Simulation summary

At the r2SCAN level, a (100)-oriented VO surface in P4/nmm (4.2 Å thick) shows an average DOS within approximately ±0.2 eV of the Fermi level of 0.858 states/eV per atom. According to MS0, a (100)-oriented TaMo surface in C2/m (7.9 Å thick) (remark: doubtful) has an average DOS within approximately ±0.2 eV of the Fermi level of 0.704 states/eV per atom. According to PBEsol, a (101)-oriented Zr2Nb2Pd surface in I4/mmm (6.5 Å thick) has an average DOS within approximately ±0.2 eV of the Fermi level of 1.305 states/eV per atom. At the optPBE-vdW level, a film, in (110) orientation, of WRu2Si (ca. 8 Å thick, in the ordered crystal's own setting, outermost Ru sites occupied by Co) shows an average DOS within approximately ±0.2 eV of the Fermi level of 0.736 states/eV per atom. At the r2SCAN level, the (100) surface of CrAs2 in C2/m (11.5 Å film) shows an average DOS within approximately ±0.2 eV of the Fermi level of 0.527 states/eV per atom, a spin polarization near EF of 10.52 % and a highest spin magnetic moment among all atomic sites of 2.605 μ_B. According to r2SCAN+D3(BJ)-ATM, a (001)-oriented Ti2Rh surface in I4/mmm (9.7 Å thick) has an average DOS within approximately ±0.2 eV of the Fermi level of 1.397 states/eV per atom. At the rMS-RPBEl level, TiCrMnAl in F-43m (remark: doubtful) shows an average DOS within approximately ±0.2 eV of the Fermi level of 0.771 states/eV per atom, an average band velocity magnitude at EF of 2.385 10⁵ m/s, a spin polarization near EF of -84.40 % and a highest spin magnetic moment among all atomic sites of 2.334 μ_B. According to r2SCAN+D3(BJ)-ATM, a (100)-oriented La5Ir2Zn5 surface in C2/m (11.5 Å thick) has an average DOS within approximately ±0.2 eV of the Fermi level of 0.839 states/eV per atom. At the LDA (VWN) level, NiCuAl2 in P4/mmm shows an average DOS within approximately ±0.2 eV of the Fermi level of 0.233 states/eV per atom and an average band velocity magnitude at EF of 9.093 10⁵ m/s. At the rev-vdW-DF2 level, a (11-20)-oriented Mg2RhSi surface in P6_3/mmc (10.4 Å thick) shows an average DOS within approximately ±0.2 eV of the Fermi level of 0.385 states/eV per atom. According to BEEF-vdW, a (001)-oriented Hf5Bi4 surface in I4/m (7.6 Å thick) has an average DOS within approximately ±0.2 eV of the Fermi level of 0.896 states/eV per atom. At the PBEsol level, the (10-10) surface of Hf3Ir2CuAl3 in P-62m (12.4 Å film) (remark: doubtful) shows an average DOS within approximately ±0.2 eV of the Fermi level of 0.561 states/eV per atom.